DFT results

When a F$\bar{4}$3m ScPdSb(100)/Pm$\bar{3}$m BaSnO$_{3}$(100) junction is calculated with r2SCAN+rVV10, the interface separation energy is 2.10 J m⁻², the minimum distance across the interface d$_{min}$ is 1.97 Å and the dipole-induced potential shift at the interface is 0.168 eV.
We ran r2SCAN meta-GGA on Er$_{2}$OsAl$_{3}$ [P6$_{3}$/mmc] and found that its crystallographic density D$_{x}$ is 9.02 g/cm^3, its energy relative to competing phases is -113 meV/atom and its electronic DOS g(E$_{F}$) is 0.53 per eV per atom.
When a F$\bar{4}$3m ZnTe(110)/F$\bar{4}$3m NbRuSb(110) junction, fit 2 is calculated with r2SCAN+rVV10, the interface separation energy is 1.33 J m⁻², the minimum distance across the interface d$_{min}$ is 2.47 Å and the dipole-induced potential shift at the interface is 0.282 eV.
We ran r2SCAN+rVV10 on an Im$\bar{3}$m Li(100)/P2$_{1}$3 RuSi(100) junction and found that its minimum distance across the interface d$_{min}$ is 2.43 Å and its dipole-induced potential shift at the interface is -1.60 eV.